Crystal	Space group	System	Theory	Calculated E_g (direct) [eV]
ZnPdO2	Pmna	-2% biaxial strain in the (010) plane	HSE06@PBE	2.847
Hf3ZrO8	P-4m2	+1.2% biaxial strain in the (001) plane	LDA	4.076